Computed values

Calculations on BaPd₂Sb₂ (#139) with r²SCAN+rVV10 yield an intensity reflection coefficient at 450 nm of 42 %, an intensity reflection coefficient at 550 nm of 49 %, an intensity reflection coefficient at 633 nm of 47 % and an intensity reflection coefficient at 650 nm of 47 %.